First-principles data

At the HSE06 with spin–orbit coupling level, hole-type charge carriers in MgS (R3m) shows a highest power factor over relaxation time (with a coefficient of at least 100 microvolt per K, 300 K) of 7.8 ×10¹⁰ W/(m K² s).
At the r2SCAN level, Ni8Ir (I4/mmm) shows a field gradient Vzz (Ir) of -0.67 ×10²¹ V/m², a field gradient's asymmetry (Ir) of 0.00, a quadrupole coupling size (Ir) of 13.1 MHz and a highest NQR line (Ir) of 6.57 MHz.
At the r2SCAN level, berlinite (AlPO4) (P3_121) (at 300 K) shows a four phonon percent of heat carrying phonons scattering of 5 and a tunnelling percent of conductivity of 8.
At the r2SCAN+rVV10 level, Fm-3m PaN(100) on Fd-3m MgAl2O4(100) shows an interface dipole of -1.64 eV.
At the r2SCAN level, Sb-121 Mossbauer data on AcRhSbO6 (P-31c) shows a quadrupole coupling (Sb) of -3.33 mm/s, a field gradient Vzz (Sb) of 7.60 ×10²¹ V/m² and a field gradient's asymmetry (Sb) of 0.16.
At the r2SCAN level, Ba7In2P (C2/c) shows a field gradient Vzz (In) of -2.94 ×10²¹ V/m², a field gradient's asymmetry (In) of 0.94, a quadrupole coupling size (In) of 54.9 MHz, a highest NQR line (In) of 8.47 MHz, a field gradient Vzz (P) of 3.30 ×10²¹ V/m² and a field gradient's asymmetry (P) of 0.45.
According to r2SCAN with spin–orbit coupling, holes in YPtGe2 (Immm) (remark: The undoped crystal's own electrons and holes change the coefficient by 10 μV/K or more up to 10²¹ per cm³ at 300 K, up to 10²¹ at 600 K and up to 10²¹ at 900 K, and the second set's often at heavier doping and lower temperature too. Those values hang on the overlap, and on giving electrons and holes the same relaxation time. HSE06 gives these bands no gap) has a Seebeck coefficient at 300 K (doping 1e+18 per cm³) of 2 μV/K, a Seebeck coefficient at 300 K (doping 1e+19 per cm³) of 2 μV/K and a Seebeck coefficient at 300 K (doping 1e+20 per cm³) of 2 μV/K.
At the r2SCAN+rVV10 shifted to the HSE06 gap level, SrSe2 (Pnma) shows a direct absorption at 589 nm of 41 per μm.